Calculated properties

* WC-type MoC: DFT (r2SCAN) in-plane ρλ product 16.01 10⁻¹⁶ Ω m², ρλ product along [001] 20.29 10⁻¹⁶ Ω m²
* intermetallic AgCuAl2 (No. 156): DFT (PBEsol) in-plane ρλ product 10.75 10⁻¹⁶ Ω m², ρλ product along [001] 11.99 10⁻¹⁶ Ω m², ν_VRH 0.371, polycrystalline longitudinal sound velocity 4.875 km/s, shear sound speed (polycrystalline) 2.209 km/s, ΘD (elastic) 300.9 K
* intermetallic ZnPt (No. 187), same cell size and shape as LiPt: BLYP in-plane ρλ product 7.724 10⁻¹⁶ Ω m², ρλ product along [001] 7.316 10⁻¹⁶ Ω m²
* Mg2Ni3B (R-3m): DFT (r2SCAN) in-plane ρλ product 21.43 10⁻¹⁶ Ω m², ρλ product along [001] 7.664 10⁻¹⁶ Ω m², ν_VRH 0.269, polycrystalline longitudinal sound velocity 6.805 km/s, shear sound speed (polycrystalline) 3.826 km/s, ΘD (elastic) 561.6 K
* intermetallic TiTaW2 (No. 99): DFT (r2SCAN) in-plane ρλ product 5.386 10⁻¹⁶ Ω m², ρλ product along [001] 8.492 10⁻¹⁶ Ω m²
* intermetallic PtAl2 (No. 164): DFT (r2SCAN) in-plane ρλ product 11.76 10⁻¹⁶ Ω m², ρλ product along [001] 9.139 10⁻¹⁶ Ω m²
* Hf2ZrC2N (P-3m1): DFT (r2SCAN) in-plane ρλ product 13.53 10⁻¹⁶ Ω m², ρλ product along [001] 28.90 10⁻¹⁶ Ω m², ν_VRH 0.193, polycrystalline longitudinal sound velocity 6.829 km/s, shear sound speed (polycrystalline) 4.212 km/s, ΘD (elastic) 597.3 K
* delta-AuSn (No. 194), P = 6 GPa: DFT (PBEsol) in-plane ρλ product 10.06 10⁻¹⁶ Ω m², ρλ product along [001] 11.63 10⁻¹⁶ Ω m²
* rocksalt SnAs, -1% uniaxial strain parallel to [001]: DFT (PBEsol) in-plane ρλ product 9.425 10⁻¹⁶ Ω m², ρλ product along [001] 8.890 10⁻¹⁶ Ω m², strain energy Es 1.272 meV atom⁻¹, longitudinal stress in uniaxial tension (+) or compression (−) -1.770 GPa
* face-centered cubic Pd, biaxially strained by +1.5% in the (001) plane: DFT (PBEsol) in-plane ρλ product 4.014 10⁻¹⁶ Ω m², ρλ product along [001] 4.148 10⁻¹⁶ Ω m², strain energy Es 2.306 meV atom⁻¹, average in-plane stress (tensile positive) 1.638 GPa
* intermetallic LiAg (No. 187): DFT (r2SCAN) in-plane ρλ product 8.732 10⁻¹⁶ Ω m², ρλ product along [001] 10.80 10⁻¹⁶ Ω m²
* intermetallic RhCu (No. 156): DFT (PBE) in-plane ρλ product 6.625 10⁻¹⁶ Ω m², ρλ product along [001] 8.699 10⁻¹⁶ Ω m²